Simulation summary

PaVCo$_{2}$H$_{6}$ in R$\bar{3}$m, #166 / r2SCAN meta-GGA / ⟨q$_{Bader}$⟩(Pa) 2.05 e / ⟨q$_{Bader}$⟩(V) 1.21 e / ⟨q$_{Bader}$⟩(Co) -0.16 e / ⟨q$_{Bader}$⟩(H) -0.49 e
YScAgAl in F$\bar{4}$3m, #216 / r2SCAN meta-GGA / ⟨q$_{Bader}$⟩(Y) 1.52 e / ⟨q$_{Bader}$⟩(Sc) 1.45 e / ⟨q$_{Bader}$⟩(Ag) -1.42 e / ⟨q$_{Bader}$⟩(Al) -1.56 e
ScHf3Zr2N6 in C2/m / r2SCAN meta-GGA / ⟨q$_{Bader}$⟩(Sc) 1.77 e / ⟨q$_{Bader}$⟩(Hf) 2.13 e / ⟨q$_{Bader}$⟩(Zr) 1.88 e / ⟨q$_{Bader}$⟩(N) -1.99 e
La$_{2}$IrPd$_{3}$As$_{4}$ in P$\bar{4}$m2, #115 / r2SCAN meta-GGA / ⟨q$_{Bader}$⟩(La) 1.64 e / ⟨q$_{Bader}$⟩(Ir) -0.73 e / ⟨q$_{Bader}$⟩(Pd) -0.43 e / ⟨q$_{Bader}$⟩(As) -0.31 e
Tl$_{4}$PbBr$_{6}$ in R$\bar{3}$c, #167 / r2SCAN+rVV10 / ⟨q$_{Bader}$⟩(Tl) 0.69 e / ⟨q$_{Bader}$⟩(Pb) 1.14 e / ⟨q$_{Bader}$⟩(Br) -0.65 e
YAgF$_{4}$ in P4/mmm, #123 / r2SCAN meta-GGA / ⟨q$_{Bader}$⟩(Ag) 0.81 e / ⟨q$_{Bader}$⟩(Y) 2.42 e / ⟨q$_{Bader}$⟩(F) -0.81 e
YMgRh$_{2}$ in Fm$\bar{3}$m, #225 / r2SCAN meta-GGA / ⟨q$_{Bader}$⟩(Y) 1.60 e / ⟨q$_{Bader}$⟩(Mg) 1.56 e / ⟨q$_{Bader}$⟩(Rh) -1.58 e
Ba$_{2}$InGe$_{2}$ in C2/m, #12 / r2SCAN meta-GGA / ⟨q$_{Bader}$⟩(Ba) 1.18 e / ⟨q$_{Bader}$⟩(In) -0.39 e / ⟨q$_{Bader}$⟩(Ge) -0.98 e